* [MoOF3(OH)2]²⁻ anion in water, octahedral, S = 1/2: ωB97M-V/SMD//B3LYP-D4 with 12 explicit outer waters total intrinsic atomic orbital (IAO) charge on the outer waters -0.41 e
* [Fe(C6H6O7)(H2O)4]+ in water, octahedral, sextet, ligand bound by 1 alcohol O and 1 carboxyl O, protonated at carboxyl O ×2; ligand, in any protonation state: citrate: ωB97M-V/SMD//B3LYP-D4 with 12 explicit outer waters total intrinsic atomic orbital (IAO) charge on the outer waters 0.47 e
* [Cu(C2H4N4)(H2O)5]2+ (solvent: water), octahedral, doublet, ligand bound by 1 ring N, protonated at ring N; ligand, in any protonation state: 3-amino-1,2,4-triazole: ωB97M-V/SMD//B3LYP-D4 with 12 explicit outer waters total intrinsic atomic orbital (IAO) charge on the outer waters 0.59 e
* [Ga(C2H2O2S)(H2O)4]+ in water, octahedral, singlet, ligand bound by 1 carboxyl O and 1 thiol S; ligand, in any protonation state: thioglycolate: ωB97M-V/SMD//B3LYP-D4 with 12 explicit outer waters total intrinsic atomic orbital (IAO) charge on the outer waters 0.46 e
* aqueous-phase [Ru(C6H5N3)(H2O)5]3+, octahedral, doublet, ligand bound by 1 ring N, protonated at ring N; ligand, in any protonation state: benzotriazole: ωB97M-V/SMD//B3LYP-D4 with 12 explicit outer waters (remark: a structure keeps a stray imaginary mode) total intrinsic atomic orbital (IAO) charge on the outer waters 0.84 e
* aqueous [NbOF3(H2O)2], octahedral, singlet: ωB97M-V/SMD//B3LYP-D4 with 12 explicit outer waters total intrinsic atomic orbital (IAO) charge on the outer waters 0.25 e
* aqueous [TiOF4]²⁻, square pyramidal, singlet: ωB97M-V/SMD//B3LYP-D4 with 12 explicit outer waters total intrinsic atomic orbital (IAO) charge on the outer waters -0.45 e
* aqueous [SiO(C2H5O2)(OH)2]⁻, tetrahedral, singlet, ligand bound by 1 alcohol O, protonated at alcohol O; ligand, in any protonation state: ethylene glycol: ωB97M-V/SMD//B3LYP-D4 with 12 explicit outer waters total intrinsic atomic orbital (IAO) charge on the outer waters -0.34 e